DFT results

[r2SCAN+rVV10] Cs2EuBr4 (I4/mmm): convex hull distance ΔE_hull = 41 meV atom⁻¹, E_coh = 3.56 eV atom⁻¹, ρ = 4.02 g/cc
[r2SCAN+U] K5UBr8 (I-4): average Bader volume of K = 21.8 Å3, average Bader volume of U = 22.9 Å3, average Bader volume of Br = 40.4 Å3
[DFT-r2SCAN] BeZnGe2As4 (I-42m): electric field gradient (EFG) Vzz at arsenic nuclei = -21.7 ×10²¹ V/m², asymmetry parameter η of the As EFG tensor = 0.63, abs(CQ) for As = 164 MHz, highest pure quadrupole resonance frequency of arsenic = 87.0 MHz
[r2SCAN+rVV10] Li2SrPbBr6 (R3): convex hull distance ΔE_hull = 39 meV atom⁻¹, E_coh = 3.42 eV atom⁻¹, ρ = 4.54 g/cc, formation energy with SOC = -1.671 eV atom⁻¹
[DFT-r2SCAN] Fe2Pt5Ge (Pbam): average Fe Bader charge = 0.94 e, average Pt Bader charge = -0.52 e, average Ge Bader charge = 0.73 e
[DFT-r2SCAN] VNi4Al3 (P4/mmm): V 3d PDOS at EF (states/eV/V atom) = 1.31, Ni 3d PDOS at EF (states/eV/Ni atom) = 0.50, Al 3p PDOS at EF (states/eV/Al atom) = 0.19
[r2SCAN+rVV10 shifted to the HSE06 gap] Cs2LiNp2S6 (C2/m): n (E ∥ b, λ = 589 nm) = 2.16, c-axis refractive index at 589 nm = 2.34, n(589 nm) for E ⊥ bc = 2.55
[DFT-r2SCAN] Y2CrTcSi2C (Cm): net spin moment = 0.00 μB per atom
[DFT-r2SCAN] Ti4CoSb2 (I4/mcm): density of electronic states at εF = 0.45 per eV per atom
[DFT-r2SCAN] Ca2NiCuSn4 (Amm2): optical dielectric constant (real part, 633 nm) = 2.7, absorptive part ε2 of the complex permittivity for 633 nm light = 15
[DFT-HSE06] SrSn2P2 (P-3m1): calculated energy band gap = 0.13 eV
[r2SCAN+rVV10 shifted to the HSE06 gap] C12H14B2F8N2 (P21/c): refractive index n (λ → ∞) = 1.69, electronic part of the relative permittivity (εel) = 2.84, n at 589 nm = 1.74, long-wavelength Δn = 0.065, Δn at 589 nm = 0.070, νd = 17
[DFT-r2SCAN] Ba2AmSbO6 (R-3): per-atom electron population of the occupied Sb(5s) states = 0.7, occupied Sb 5s band center relative to the valence band maximum = -9.47 eV, per-atom electron population of the occupied Sb(5p) states = 1.1, occupied Sb 5p band center relative to the valence band maximum = -6.29 eV, per-atom electron population of the occupied O(2p) states = 5.0, occupied O 2p band center relative to the valence band maximum = -4.00 eV
[r2SCAN+rVV10] SrZrBi2 (R-3m): CIELAB lightness L* = 65, a* = 0.00, b* coordinate in CIELAB colour space = -7, chroma C* = 7
[DFT-r2SCAN] Mg8Sn (I4/mmm): B0 = 42 GPa
[DFT-r2SCAN] TaPt8 (I4/mmm): electric field gradient (EFG) Vzz at tantalum nuclei = -2.50 ×10²¹ V/m², asymmetry parameter η of the Ta EFG tensor = 0.00, abs(CQ) for Ta = 191 MHz, highest pure quadrupole resonance frequency of tantalum = 41.0 MHz